According to GGA-PBEsol, CrFe2Ru intermetallic (I-4m2, tetragonal) (remark: doubtful) has a density ρ of 9.636 g/cm³, a mean distance to the closest neighbouring atom of 2.522 Å, a lattice parameter a of 3.588 Å, a cell length c of 7.087 Å and a minimum pair distance r_min around Ru sites of 2.522 Å. At the PBEsol+DMFT level, Hf2TiTaO8 (C2/m) shows a largest paramagnetic-state d-shell local moment at long times of 0.956 Bohr magnetons and a largest instantaneous d-shell moment m_inst of 1.336 Bohr magnetons. At the PET-OMAD-S (machine-learned potential) level, Al2Ga4As3P3 (P3m1, trigonal) shows a formation energy from the elements of -0.40 eV per atom. According to GGA-PBEsol, FePdB2 (iron palladium boride) (Imma, orthorhombic) (ferromagnetic (110) sheets with alternating magnetization) has a magnetic moment of 0.00 Bohr magnetons per atom. At the GGA-PBEsol level, FeVO4 (Cmmm) (remark: doubtful) shows a magnetic moment of 0.26 Bohr magnetons per atom. At the r²SCAN level, brookite (titanium(IV) oxide) ((001)-plane biaxial strain: +0.75%) shows a maximum first-shell Ti–neighbour separation r_max of 2.052 Å and a (001) out-of-plane strain of -0.725 %. According to r²SCAN, orthorhombic-I zirconium(IV) oxide ((001)-plane biaxial strain: -0.8%) has an electron band mass of 1.46 m_e. At the PET-OMAD-S (machine-learned potential) level, VCuAl intermetallic (P4/nmm, tetragonal) shows a lowest zone-centre optic mode frequency (negative when imaginary) of 132.5 1/cm.